Calculated properties

formula; symmetry; functional; result
C2 O4 Tl2; No. 14; hybrid DFT (HSE06); theoretical Eg^dir 4.00 eV
Li2VO3; P-1; a test of r2SCAN+U's magnetic order (no splitting calculated); average altermagnetic spin splitting (HSE06) 0.000 eV